Compound, Symmetry, System, Functional, Remark, E_vac − E_CBM [eV], experiment
tetragonal LaVO4, I41/amd, "(110) surface, 5.3 Å film", r2SCAN meta-GGA, -, 3.70, -
3R-MoSSe, R3m, "sheet, 2 layers", PBE+D3(BJ), doubtful, 3.58, -
Ge5SiAsP5, -, freestanding sheet, DFT (PBE), doubtful, 4.17, -
trigonal HgZn2Te3(11-20) slab, P3m1, 4.4 Å film, DFT-LDA, -, 3.41, -
InAgTe2, P-421m, "(100) surface, 3.7 Å film", r2SCAN meta-GGA, -, 4.46, -
2H-WTe2, -, "freestanding sheet, 1 layer", HSE06@PBE, -, 3.17, -
RbO, Immm, "(100) surface, 4.2 Å film", DFT (PBE), -, 0.88, -
B3NP2, Imm2, "(100) surface, 9.0 Å film", LAK, -, 4.37, -
berndtite (SnS2), P-3m1, "freestanding sheet, 1 layer", HSE06 hybrid DFT, -, 4.96, SnS2 (P-3m1): electron affinity = 4.24 eV
monoclinic ZnGeN2(010) slab, P21/c, 15.9 Å film, DFT (PBEsol), -, 4.35, -
CdHgTe2, R3m, "(11-20) surface, 9.2 Å film", DFT (PBEsol), -, 4.14, -
monoclinic AuAsP2Se7, C2, "freestanding sheet, 2 layers", PBE+D3(BJ), doubtful, 4.23, -
Sb2AsS2, C2/m, "(110) surface, 14.7 Å film", revPBE+D3(BJ), -, 4.82, -
rhombohedral Tl2O, R-3m, "freestanding sheet, 2 layers", PBE+D3, -, 3.67, -
orthorhombic GeAsSe, Pnna, "freestanding sheet, 1 layer", DFT-LDA, -, 4.07, -
rhombohedral Ge3C(11-20) slab, R3m, 3.7 Å film, DFT (PBE), -, 4.07, -